DFT results

Compound & Space group & Case & Theory & Mean electron effective mass [electron masses] \\
\hline
AgGaS2 & I-42d & on the lattice of AgGaSe2 & GLLB-SC & 0.16 \\